Computed values

| Crystal | Theory | Remark | Effective workfunction Φ$_{eff}$ [eV] |
|---|---|---|---|
| a-HfSiO$_4$ with a crystalline Cu$_3$Ir overlayer, with 2 O/nm² at the interface | r2SCAN | a learned potential made the glass; this method failed its lab check | 5.300 |